Calculated properties

Formula  Symmetry  System  Theory  Remark  Result
Rb2HgSnTe4  I-42m, tetragonal  -  r2SCAN+rVV10  -  root mean square atomic displacement (Te, ∥ c, 298 K) 0.139 Å; rms displacement of Te perpendicular to c at 298 K 0.132 Å
RbCu2AuS2  C2/m  197Au Mössbauer spectrum  r2SCAN+rVV10  -  Au Mössbauer ΔEQ -4.70 mm/s; electric field gradient Vzz at Au -44.2 ×10²¹ V/m²; quadrupole asymmetry parameter for gold 0.07
Rh3IrZn  C2/m, monoclinic  Ir-193 Mossbauer data  DFT-r2SCAN  -  Ir Mössbauer ΔEQ -0.94 mm/s; electric field gradient Vzz at Ir -5.84 ×10²¹ V/m²; quadrupole asymmetry parameter for iridium 0.54
barium zincate (BaZnO2)  P3121, trigonal  La-for-Ba substitution, in the growth that favours it most  r2SCAN with HSE06 band edges  further charges may be stable  defect formation energy E^f for a mid-gap Fermi level -0.18 eV
Cu2ScGaO4  P-3m1, trigonal  -  DFT-r2SCAN  -  polaron mass for holes 6.3 m_e
Ca5Si2Bi2  Cmce, orthorhombic  -  r2SCAN+rVV10  -  ħω_p 0.76 eV; r.m.s. Fermi speed 1.15 ×10⁵ m/s; resistivity–mean free path product (ρλ) 115 ×10⁻¹⁶ Ω m²; minimum plasma energy ħω_p 0.55 eV; largest intraband plasma frequency 0.86 eV; ρ0λ along the best axis 88.9 ×10⁻¹⁶ Ω m²
NASICON-type NaSn2(PO4)3  R-3c, rhombohedral  Cl-for-O substitution, site 36f at 0.02 0.19 0.91, in the growth that favours it most  r2SCAN with HSE06 band edges  -  defect formation energy ΔHD,q (q = +1, EF = EV) -1.24 eV
La2Pt  C2/m, monoclinic  -  DFT-r2SCAN  -  electric field gradient Vzz at Pt -15.1 ×10²¹ V/m²; quadrupole asymmetry parameter for platinum 0.74
Tm(OH)2Cl  Pnma, orthorhombic  at 300 K  r2SCAN+rVV10  -  median phonon scattering time for heat-carrying modes in the direction of poorest heat conduction 28 ps
Sr2TiPd4Sb3  P-4m2, tetragonal  -  r2SCAN + SOC  -  magnetocrystalline anisotropy constant -0.051 MJ/m³; MCA energy -0.072 meV per magnetic atom
YIrAs  I41md, tetragonal  -  DFT-r2SCAN  -  electric field gradient Vzz at Ir 30.1 ×10²¹ V/m²; quadrupole asymmetry parameter for iridium 0.60; absolute value of the nuclear quadrupole coupling constant of iridium 595 MHz; maximum iridium nuclear quadrupole resonance (NQR) frequency 315 MHz
Ag9O2F14  P1, triclinic  -  r2SCAN+rVV10  -  net spin moment 0.04 μ_B/atom
BaYAuTe3  C2/m, monoclinic  -  r2SCAN+rVV10  -  electric field gradient Vzz at Au 8.87 ×10²¹ V/m²; quadrupole asymmetry parameter for gold 0.60; absolute value of the nuclear quadrupole coupling constant of gold 117 MHz; maximum gold nuclear quadrupole resonance (NQR) frequency 62.0 MHz
Ba5In4Te4S7  Imm2, orthorhombic  -  HSE06 + SOC  -  intrinsic carrier concentration at 900 K 1.6e+14 cm⁻³
BaScCo4P4  P4/mmm, tetragonal  -  DFT-r2SCAN  -  Curie point 196 K; magnon bandwidth 347 meV
Zn3(AsO4)2·8H2O  C2/m, monoclinic  at 300 K  r2SCAN+rVV10  -  heat-capacity-weighted anharmonic phonon linewidth as a percentage of frequency 3.4